DFT results

titanium monosilicide (Pnma), interstitial F (Fᵢ) diffusion, along the fastest direction [010], p(F₂) = 1 bar, assuming a dilute solution and no compound formation by PBEsol + harmonic transition-state theory on rescaled r2SCAN geometries and vibrations (remark: not checked against measurements; beyond the dilute limit, so only a formal value) -> log10 permeability in atoms/(m·s) at 100 °C 11.7, log10 permeability in atoms/(m·s) at 400 °C 14.4
the reaction Ti(N(CH3)2)2(NH3)(Cp)* → Ti(N(CH3)2)2(NH2)(Cp)* + H* on N/Ti-terminated TiN(100) by optB88-vdW//rev-vdW-DF2 (remark: this method puts whole depositions too far uphill) -> ΔEr (each adsorbed species calculated separately) -0.53 eV
RuH₂(PF₃)* → RuH₂* + PF₃* on Al-terminated RuAl(100) by harmonic transition-state theory on r2SCAN+rVV10//rev-vdW-DF2 (remark: the same calculation in rev-vdW-DF2 missed its lab check on barriers; an adsorbate has partly split) -> log10 of the reverse reaction rate per site in s⁻¹ at unit coverages and 300 °C 2.1
CH₂C(CH₂)CH₂O adsorbed on the Ru (101̄1) facet by r2SCAN+rVV10//rev-vdW-DF2 (remark: the same calculation in rev-vdW-DF2 missed its lab check) -> reaction energy to form it from the gases CH₄, H₂O and H₂ 2.55 eV
a-InGaZnO (In:Ga:Zn = 2:1:2), O atom (neighbours Ga at 1.84 Å (which has 4 O), Ga at 1.90 Å (3 O), In at 2.10 Å (5 O); 2.87 Å from the defect) at an O vacancy holding one H (charge -1; as H on metal; the missing O was bonded to 2 Ga and 1 Zn; nearest metals Zn at 1.7 Å, Ga at 1.8 Å, Ga at 2.6 Å, Zn at 2.9 Å and In at 3.2 Å) by HSE06 ΔSCF on r2SCAN geometries (remark: not checked against measurements; a learned potential made the glass; it may ionize in a larger cell; metals trap two of the electrons, and in HSE06 such forms are almost never as stable as charge +1; includes a lasting rearrangement of the glass; without the cell's charged background, about 0.2 eV higher per unit of positive charge) -> oxygen 1s core-level binding energy minus its mean value in the film without defects 0.13 eV
wurtzite aluminium nitride (P6₃mc), Hᵢ–Y_Al center, most favourable atomic arrangement for each defect charge by HSE (remark: not checked against measurements) -> lowest principal value of the defect elastic dipole, q = +1, Fermi energy at the valence-band maximum (expansion positive) 16.7 eV, intermediate principal value of the force dipole tensor (elastic dipole, positive for dilation of the crystal) in the +1 charge state, EF at the valence band top 17.3 eV, largest principal value of the elastic dipole tensor in charge state +1 with the Fermi level at the VBM (positive for lattice expansion) 21.0 eV
monoclinic (P21/c) Hf0.5Zr0.5O2 with Pb on 6.25% of the cation sites and compensating vacancies on 3.12% of the O sites, stress-free, one quasi-random Hf15Zr15Pb2O62 cell by HSE (remark: not checked against measurements) -> ⟨ε∞⟩ 4.51
gaseous Ru(CO)3(PH3), name: tricarbonyl(phosphine)ruthenium by ωB97X-D3(BJ) -> ∠(C–Ru–P)_max 176 °
aluminium (Fm3̄m), stretched along [100] with all other stress components relaxed to a constant 2 GPa hydrostatic tension, stress and strain in excess of their hydrostatic values by r²SCAN -> d(Al–Al) (most elongated Al–Al bond, tensile strain ε = 12.5%) 2.989 Å, d(Al–Al) (most elongated Al–Al bond, tensile strain ε = 15%) 3.023 Å, d(Al–Al) (most elongated Al–Al bond, tensile strain ε = 17.5%) 3.058 Å
Ir adatom on pristine freestanding monolayer h-BN, adsorbed state, relaxed by r2SCAN+rVV10 -> Ir Bader charge -0.05 e, Hirshfeld atomic spin moment, Ir 2.60 Bohr magnetons, spin moment of the whole cell (N↑ − N↓) 3 Bohr magnetons, shortest iridium–boron distance 2.41 Å, shortest iridium–nitrogen distance 2.46 Å
reaction IrH(a) → Ir(a) + H(a) on IrAl(110) with a mixed Al/Ir termination by harmonic transition-state theory on RPBE//rev-vdW-DF2 -> log₁₀ of the forward rate constant kf (s⁻¹) at 200 °C 12.9, log₁₀ of the forward rate constant kf (s⁻¹) at 300 °C 12.9, log₁₀ of the forward rate constant kf (s⁻¹) at 400 °C 13.0, log10 of the reverse reaction rate per site in s⁻¹ at unit coverages and 300 °C 11.5
underdense amorphous InGaZnO₄ of density 4.75 g/cm³, Zn atom (bonded to 4 O at 1.95 to 2.04 Å), quenched structure 2, no defects by r²SCAN (remark: such values missed their lab check; a learned potential made the glass) -> ⁶⁷Zn quadrupole coupling constant (C_Q) -19.0 MHz, η (EFG) 0.63